PET-OMat-S (machine-learned potential) predicts that Cd2Hg8Se3S5Te2 (space group C2) has a mixing energy relative to CdHg$_{4}$Se$_{4}$Te and CdHg$_{4}$S$_{4}$Te in the I$\bar{4}$m2 structure of 9.507 meV per atom.